First-principles data

r²SCAN-D4//ωB97X-D3(BJ) gives the gas-phase dissociative ionization e⁻ + Ge(NH2)(dmamp) → Ge(NH2) + dmamp⁺ (rearranged) + 2 e⁻ (dmamp: 1-dimethylamino-2-methyl-2-propoxo) (remark: not checked against measurements) a 0 K thermochemical limit for the reaction of 8.81 eV. HSE06 ΔSCF on r²SCAN geometries predicts that Y on Hf's site next to a vacancy of O in monoclinic HfO2 [P21/c] (charge -1, on the O site with 3 Hf at 2.04 to 2.14 Å, atom: Y with 6 O at 2.16 to 2.40 Å, part of the defect) (remark: such values missed their lab check, which had only other elements) has an Y 3d core-level shift with respect to Y_Hf in the -1 charge state of -0.28 eV. r²SCAN+rVV10 predicts that the reaction CH3* + H* → CH4(g) (recombinative desorption) at two bonded surface atoms (Al-CH3 and Sb-H) on otherwise clean AlSb(110) (1.61 nm² cell) (remark: this method missed its lab check on barriers) has an energy barrier of 1.21 eV and an activation energy of the reverse reaction starting from the adsorbed products of 1.48 eV. transition-state theory on r²SCAN+rVV10 with PBEsol's prefactor gives an adsorbed Sb monomer at a type-B step (triangular microfacet) on Ru(0001) (remark: this method missed its lab check on barriers; the slab's magnetism may be an artefact) a hop frequency per pathway on the terrace at 25 °C of 1.2e+08 s⁻¹, a hop frequency per pathway on the terrace at 100 °C of 8.2e+08 s⁻¹, a hop frequency per pathway on the terrace at 250 °C of 7.5e+09 s⁻¹ and a hop frequency per pathway on the terrace at 400 °C of 2.5e+10 s⁻¹. RPBE//r²SCAN+rVV10 predicts that the etch step *TaBr2 + *Br → TaBr3(g) (the Ta is an adatom, and takes Br from the terrace) on Ta(110) with a terrace Br density of 3.3 per nm² (1.23 nm² surface cell) (remark: not checked against measurements; other bonds change too; the open-shell product is less sure) has a reaction energy with the separated products as the final state of 3.84 eV, a desorption energy (E_des) of the gas-phase product of 2.97 eV and an energy to desorb the gaseous product from its lowest-energy adsorbed form found of 3.31 eV. HSE06 on r²SCAN geometries gives F-43m InP with [N_P] = 1.2×10²¹ cm⁻³ (6.25% of P sites) (periodic impurity array (q = 0), undoped r2SCAN+rVV10 latt. params., w/o SOC) (remark: this method missed its lab check) a theoretical doping-induced band gap change between the host-like band edges of -0.524 eV. LAK on r²SCAN geometries predicts that an O atom (bonded to 2 In and 1 Ga; to 3 In and 1 Ga without the defect; 1.75 Å from the defect) at an O vacancy (charge +2; the missing O was bonded to 3 In; nearest metals In at 2.1 Å, In at 2.2 Å, In at 2.4 Å, Ga at 3.2 Å and In at 3.3 Å) in amorphous InGaZnO4 (remark: such values missed their lab check; a learned potential made the glass; the sign means little, as η is near 1) has a C_Q (e²qQ/h) of ¹⁷O of -2.54 MHz. r²SCAN+rVV10 predicts that one Kr atom in TiSi2O6 (amorphous) (at one cell's bottleneck, in a ring of 1 Ti, 7 Si and 8 O atoms, centred 1.77 Å from the nearest atom of the undisturbed glass, closest contact Kr to O 2.76 Å, at the transition state) (remark: a learned potential made the glass) has a harmonic wavenumber ν̃ of the highest-frequency guest mode in a rigid glass matrix of 180 cm-1 and a guest harm. vib. freq. (2nd highest, glass fixed) of 140 cm-1. DFT (PBEsol) gives the band of the up-and-down vibration of H bonded to three Ir (one mode per cell) at the reacting site before the step F* + H* → HF (earlier: HF dissociates at a bond to H) on bare Ir(111) (1.0 nm² cell) (remark: such values missed their lab check in r2SCAN+rVV10) a harmonic wavenumber of 1162 cm-1. PBEsol (partly with r²SCAN force constants) + T-matrix predicts that Cu incorporated on the Al sublattice in α-aluminium oxide (q = -2, with off-site relaxation of the copper atom) (remark: not checked against measurements; the defect's scattering is probably a little low; a charged defect's resonance can depend on the cell's size) has a minimum resonant phonon-scattering frequency, sharp or broad, from the phase shifts δ(ω) of 2.6 THz. DFT-LDA gives antipolar orthorhombic (Pbca) Hf0.5Zr0.5O2 doped with 12.5 cat.% La, charge-compensated by oxygen vacancies on 3.12% of the O sites (polar-phase (001) in-plane lattice, ε∥ = 0%, this phase in its lowest-energy epitaxial orientation, single quasirandom Hf14Zr14La4O62 supercell) (remark: not checked against measurements) a theoretical bandgap (counting any defect levels) of 3.70 eV. LAK on r²SCAN geometries predicts that a Ga atom (bonded to 4 O; 3.19 Å from the defect) at an O vacancy holding one H (charge -1; as H on metal; the missing O was bonded to 4 Ga; nearest metals Ga at 1.4 Å, Ga at 1.8 Å, Ga at 2.3 Å, Ga at 2.5 Å and Ga at 3.3 Å) in amorphous In-Ga oxide (In:Ga = 1:5) (remark: such values missed their lab check; a learned potential made the glass; it may ionize in a larger cell; metals trap two of the electrons, and in HSE06 such forms are almost never as stable as charge +1) has a ⁷¹Ga QCC (C_Q) of 20.8 MHz. r2SCAN meta-GGA predicts that wurtzite CdSe (P6₃mc) containing 1.1×10²¹ cm⁻³ of I on the Se site (6.25% substitution) (periodic impurity array (q = 0), undoped r2SCAN+rVV10 latt. params., w/o SOC) (remark: not checked against measurements) has a Fermi-surface band velocity as a fraction of the undoped band's, corrected for folding by the dopant superlattice of 0.99, an unfolded spectral weight at the Fermi level of 95 %, a proportion of the band's wavefunction weight on I sites at E = EF of 2.5 % and a pre-doping band weight on the replaced atom at EF of 3.4 %. ωB97M-V/SMD//B3LYP-D4 predicts that cleavage of SiF3-SiH2BH3⁻ at its Si-Si bond by HF2⁻ in water, as a cluster model for boron-doped silicon (3 further explicit waters, etchant at 1 mol/L) (remark: this method missed its lab check; continuum solvation is poor at so high a charge) has a ΔGRC relative to isolated reactants (T = 25 °C) of 33.3 kJ mol⁻¹ and a free energy of the product complex with respect to the isolated reactants at 25 °C of -132.5 kJ mol⁻¹. HSE06 ΔSCF on r²SCAN+rVV10 geometries predicts that a C atom (bonded to H, 2 C and N; one of 2 alike) of intact adsorbed SiH3(NiPr2) on bare AlN (10-10) substrate (surface concentration Γ = 1.08 nm⁻²) (remark: not checked against measurements; at best metastable, as a reacted form is lower) has a core-level C 1s binding-energy shift (relative to C bonded to H, N and 2 C in gaseous SiH3(NiPr2)) of 0.06 eV. PBEsol + non-self-consistent spin-orbit coupling on rescaled r²SCAN geometries gives a freestanding (001) thin film (t = 3.08 nm) of diplatinum silicide [I4/mmm] (conduction along [010] at 300 K, 21 layers of atoms, each face ending in silicon) (remark: not checked against measurements) a ballistic conductance per unit width of 13.4 G₀/nm, a ballistic conductance per unit cross-sectional area of 0.337 ×10¹⁵ S/m², a bulk-normalized ballistic conductance per area of 0.702 and a conductivity ratio σ/σ_bulk assuming equal, constant relaxation times of 0.477.